C6H8 (1,3-cyclohexadiene) adlayer on Rh(100), 1.82 nm² cell, chd: 1,3-cyclohexadiene by rev-vdW-DF2 (remark: not checked against measurements; a forced packing, past saturation) => mean adsorption energy per adsorbate (negative if bound) (3.3 per nm²) -1.63 eV